Calculated properties

compound  space group  functional  remark  energy of mixing from CaPbSe2 and CaSnSe2 in the P4/mmm structure [meV/atom]
Ca3Sn2PbSe6  C2/m  rev-vdW-DF2  -  0.474
Pb2SnCa3Se6  C2/m  PBEsol0  doubtful: it includes the strain energy of another functional's geometry  0.684